Calculated properties

At the r2SCAN+rVV10 level, a Cl atom (in Cl5W; bonded to W; Cl-W 2.34 Å) of reacted WCl6 (split into Cl5W (on Hf and O) and Cl (on Hf)) on bare monoclinic HfO2(-111) (coverage 0.76 per nm²) (remark: other products may be lower) shows a height h above the top non-H atom of the adsorbate-free slab of 4.2 Å.

According to r2SCAN+rVV10, an F atom (bonded to C; F-C 1.33 Å; one of 3 alike) of intact adsorbed hexafluoroacetylacetone (enol) on pristine (010) facet of β-phase Ga2O3 (surface concentration Γ = 0.73 nm⁻²) (remark: the surface is metastable, as it has a lower form; at best metastable, as a reacted form is lower; a bond of the surface opens) has a height h above the top non-H atom of the adsorbate-free slab of 3.8 Å.

According to r2SCAN+rVV10, a C atom (in C4F3; bonded to F and C, and to O of the surface; C-F 1.33 Å, C-C 1.46 Å, C-surface O 1.21 Å) of reacted hexafluorobutadiene (split into 3 × F (on La) and C4F3 (on La and O)) on pristine hexagonal La2O3(0001) (surface concentration Γ = 0.83 nm⁻²) (remark: other products may be lower) has a height h above the top non-H atom of the adsorbate-free slab of 2.6 Å.

At the r2SCAN+rVV10 level, a Si atom (bonded to 2 H and 2 N, and to 2 Ni of the surface) of intact adsorbed SiH2(NEt2)2 on clean NiSi(010) surface (indexed in Pnma with b as the shortest axis) (surface concentration Γ = 0.44 nm⁻²) (remark: the thin slab distorts; the surface is metastable, as it has a lower form) shows a height h above the top non-H atom of the adsorbate-free slab of 2.0 Å.

According to r2SCAN+rVV10, an O atom (in H2HfO2; bonded to H and Hf; one of 2 alike) of the adsorbed product of the step O-H* + O-Hf(OH)3* → (O)2Hf(OH)2* + H2O (earlier: HfCl4 binds at O-H and loses Cl as HCl, then H2O replaces the grafted group's Cl with OH, releasing HCl (three times)) on hydroxylated α-Al2O3(0001) surface with 15.3 bridging OH groups per nm² (surface concentration Γ = 0.73 nm⁻²) (remark: the product may have lower forms) has a height h above the top non-H atom of the adsorbate-free slab of 2.5 Å.

At the r2SCAN+rVV10 level, a Cl atom (in Cl5W; bonded to W; Cl-W 2.37 Å) of reacted WCl6 (split into Cl5W (on Co and Si) and Cl (on Si)) on clean CoSi2(111) with the surface stacking sequence Si/Co/Si (surface concentration Γ = 0.91 nm⁻²) (remark: other products may be lower) shows a height h above the top non-H atom of the adsorbate-free slab of 4.3 Å.

According to r2SCAN+rVV10, an O atom (in O4Ru; bonded to Ru, and to Si of the surface; O-Ru 2.04 Å, O-surface Si 1.60 Å; one of 2 alike) of reacted RuO4 (inserted into a surface Si-Si bond) on bare Si(100) in the p(2×2) buckled-dimer reconstruction (surface concentration Γ = 0.85 nm⁻²) (remark: other products may be lower) has a height h above the top non-H atom of the adsorbate-free slab of 1.3 Å.